{"formula": "c-BN", "case": "Fe_B, charge 0, spin 5/2, about Td symmetry, nucleus: B with 4 N at 1.53 to 1.58 Å, 2.61 Å from the atom with the most spin, mean of 12 alike", "xc": "r²SCAN on HSE06 geometries", "remark": "in a test radical the isotropic part was over 25% off the all-electron value", "¹¹B isotropic HFCC [MHz]": 1.65, "axial part b of the boron-11 hyperfine tensor (where A∥ = a + 2b) [MHz]": 1.26}